First-principles data

When a (111) slab of cubic Ba6Sr2Pd [Fm-3m] (film thickness 14.4 Å) is calculated with HISS (remark: doubtful), the work function φ is 2.36 eV.
We ran GGA-PBEsol on a vanadium substitutional on Ge in stannite-type Cu2ZnGeTe4 (1 out of 5) (remark: doubtful) and found that its ΔE_sub is 0.55 eV.
When Cu2Au2In5Sn3 [Fmm2] is calculated with r2SCAN meta-GGA, the mean interatomic distance between copper and its 8 nearest neighbouring atoms is 2.766 Å.
We ran HSE06 hybrid DFT on Mo_Fe in tetragonal ScFeC2 [P4/nmm] (1 out of 8) (remark: doubtful: it includes the strain energy of another functional's geometry) and found that its ΔE_sub is 0.69 eV.
When a sheet of LiTlCl4 [C2/m] (3 layers) is calculated with r2SCAN+D3(BJ), the cleavage energy is 0.20 J/m^2.
We ran r2SCAN meta-GGA on a (11-20) slab of trigonal LiLuSTe [P3m1] (film thickness 6.1 Å) and found that its surface formation energy is 0.69 J/m^2.
When a (100) slab of tetragonal K2CdSnS4 [I-4] (film thickness 7.2 Å) is calculated with vdW-DF2, the ionization potential is 5.94 eV.
When a (100) slab of orthorhombic Hf2Nb2CN2 [Imm2] (film thickness 6.6 Å) is calculated with HSE03, the theoretical electronic band gap is 0.00 eV.
When tetragonal ScCoC2 [P4/nmm] is calculated with GGA-PBEsol, the DOS within ~0.2 eV of EF is 0.173 states/eV per atom.
When a (11-20) slab of trigonal KCdBiCl6 [P312] (film thickness 3.5 Å) is calculated with HSE12s (remark: doubtful: it includes the strain energy of another functional's geometry), the surface formation energy is 0.19 J/m^2.
When neutral C_Br in monoclinic Ba2CN2BrI [Cm] (28-atom simulation cell, with respect to the elemental phases) is calculated with r2SCAN+D3(BJ)-ATM (remark: doubtful: it relaxed to a cell whose proportions differ from the given one's by over 8%), the formation energy is 8.07 eV.
When a (11-20) slab of trigonal Ga2Al2NP3 [P3m1] (film thickness 3.7 Å) is calculated with GGA-PBEsol, the average nearest-neighbor distance ⟨dNN⟩ is 2.115 Å, the height difference between the highest and lowest nuclei in the film is 2.535 Å and the shortest interatomic distance is 1.809 Å.
When Ge substituting for In (4-fold site) in In5S8 [I-4m2] (1 in 10) is calculated with r2SCAN meta-GGA, the ΔE_sub is 0.73 eV.
We ran HSE06 hybrid DFT on tetragonal Ag2CdGeTe4 [I-4] and found that its a is 6.440 Å, its lattice parameter c is 12.52 Å, its ρ is 5.827 g/cm3, its average nearest-neighbor distance ⟨dNN⟩ is 2.689 Å and its mean interatomic distance between tellurium and its 4 nearest neighbouring atoms is 2.766 Å.
When a (100) slab of orthorhombic W3CrB4 [Imm2] (film thickness 6.1 Å) is calculated with r2SCAN meta-GGA, the work function φ is 4.53 eV.
We ran EAM (force field) on tetragonal Ti2MoFe [P4/mmm] and found that its bulk modulus B is 150 GPa.